Within HSE06, a •C≡Si3 center with S added close to the SiO2/4H-SiC{0001} interface (4H-SiC(000-1) C-face/SiO2, interface no. 2, 1.0 Å on the semiconductor side) (remark: one site in one model; this method missed its lab check) is found to have an isotropic hyperfine coupling constant A_iso of the 33S nucleus with the most spin density, charge state 0 of 21.3 MHz. the reaction Nb(CH3)3Cl2* → Nb(CH3)2Cl2* + CH3* on Si-terminated NbSi2(10-12) precovered with 5.2 I per nm² (1.53 nm² cell) was studied in r2SCAN+rVV10//rev-vdW-DF2 (remark: the same calculation in rev-vdW-DF2 missed its lab check on clean surfaces' barriers; the layer rearranges into a higher form than its reference, and a lower one may exist; it binds differently on the clean surface), where its E_TS(covered) − E_TS(clean), both relative to the gas phase equals 3.25 eV. O_i near the interfaces of the HfO2/SiO2/Si(110) stack (7.1 Å into the Si from interface 1, the upper (110) face of Si against SiO2, bonded to 2 Si at charge 0) was studied in HISS (remark: one site in one model; shallow levels aren't counted), where its stable charge state throughout the Si band gap equals 0.00 e. Within rev-vdW-DF2, the reaction Co(CO)3(NO)* → Co(CO)2(NO)* + CO* on Co/Si-terminated CoSi(100) precovered with 12.8 H per nm² (A = 1.17 nm²) (remark: this method missed its lab check on clean surfaces' barriers; the layer rearranges into a higher form than its reference, and a lower one may exist; an adsorbed state may be short-lived; it may split as it lands; the barrier may be far too high, as the top wasn't joined to the reactant; no saddle, as the path falls straight to the products) is found to have an activation energy along the proposed path, from the adsorbed reactant of 0.26 eV. solid Ca(C13H22N)2 (C13H22N has SMILES Cc1c(C)c(CCN(C)C)[c-](C)c1C) (molecular crystal, sp. gr. R-3c, Z(primitive) = 6, assumed isotypic with the Ba analogue) was studied in PBE0-D4//rev-vdW-DF2 (remark: the same calculation in rev-vdW-DF2 missed its lab check on differences between like compounds), where its electronic sublimation energy (no vibrational corrections) equals 118.2 kJ mol⁻¹, its ΔH_subl at 298 K (est., static energy less 2RT) equals 113.2 kJ mol⁻¹ and its D4 dispersion contribution to the static sublimation energy equals 129.8 kJ mol⁻¹. Within PBEsol on r2SCAN geometries, an added Zn atom in a-W50Si20N30 (relaxed from the largest voids, site-averaged) (remark: the same calculation in r2SCAN missed its lab check; a learned potential made the glass; other atoms move most in some hops; some hops end in hardly any well; the glass settled further at some sites; single hops understate the barrier to diffusion) is found to have a minimum migration energy for one hop of 1.56 eV and a solution energy at the transition state of the lowest-barrier hop (bulk Zn reference) of 2.10 eV. A C-on-Si antisite paired with P replacing Si in 4H-carborundum (ground-state configuration in each charge state) was studied in HSE06 (remark: a charge isn't stable at this strain; not checked against measurements), where its formation enthalpy change of the defect in charge state -1 with -2% equibiaxial strain in the (001) plane, Fermi energy at the valence-band edge equals -356 meV. Within r2SCAN+rVV10, the reaction O-H* + O-ZrCl3* → (O)2ZrCl2* + HCl (later ligand exchange; following O-H* + ZrCl4 → O-ZrCl3* + HCl; the grafted Zr is bonded to two O and one OH of the surface) on hydroxylated HfO2(-111) of the monoclinic phase, with 2.3 terminal and 2.3 bridging OH groups per nm² (simulation cell of area 1.31 nm²) is found to have a highest occupied level of the slab relative to the vacuum level after the reaction and removal of any gaseous product of -7.83 eV, a lowest unoccupied eigenvalue of the final-state slab (E_vac = 0, any gas-phase product removed) of -3.56 eV and a change in outward dipole moment per cell from the pre-reaction to the post-reaction surface (any gaseous product removed) of -0.03 e Å. the reaction HfCp(NH)Cl* → Hf(HCl)CpN* on Hf/N-terminated HfN(100) was studied in optB88-vdW//rev-vdW-DF2 (remark: the same calculation in rev-vdW-DF2 missed its lab check; probably too high; no saddle, and the path may rise further; a reactant or product has no intact minimum), where its activation energy along the proposed path, from the adsorbed reactant equals 3.68 eV. Ag on a lattice site in diamond (carbon) (charge -2, spin 1/2, about Cs symmetry, nucleus: C with 4 C at 1.52 to 1.55 Å, 5.34 Å from the atom with the most spin, mean of 2 alike) was studied in HSE06, where its carbon-13 contact hyperfine coupling equals 19.9 MHz, its dipolar ¹³C hyperfine coupling constant T (A∥ = a_iso + 2T) equals 1.66 MHz, its spin-up minus spin-down electron count in the atom's Voronoi cell equals 0.014 electrons, its local s-channel spin population (PAW-sphere projection) equals 0.003 electrons and its N_p↑ − N_p↓ in the atom's PAW sphere equals 0.007 electrons. Within PBEsol, cobalt metal (Co) [P63/mmc] (under hydrostatic tension) (remark: past the first instability in PBEsol) is found to have an interatomic distance of the Co-Co neighbours stretched most by the load at an average linear strain of 8% of 2.637 Å, an interatomic distance of the Co-Co neighbours stretched most by the load at an average linear strain of 10% of 2.686 Å, an interatomic distance of the Co-Co neighbours stretched most by the load at an average linear strain of 12% of 2.736 Å, an interatomic distance of the Co-Co neighbours stretched most by the load at an average linear strain of 14% of 2.786 Å, an interatomic distance of the Co-Co neighbours stretched most by the load at an average linear strain of 16% of 2.837 Å and an interatomic distance of the Co-Co neighbours stretched most by the load at an average linear strain of 18% of 2.887 Å. the decomposition of surface-bound CH3CH2OH to surface-bound CH3CHOH and H on Ir(111) with 2.9 coadsorbed CH2CHCH2 per nm² (A = 1.03 nm²) was studied in harmonic transition-state theory on rev-vdW-DF2 (remark: this method missed its lab check on clean surfaces' barriers; any barrier to entering the layer is left out), where its log10 of the probability of reaction per impinging gas molecule at 300 °C, provided the layer does not block it equals -5.5.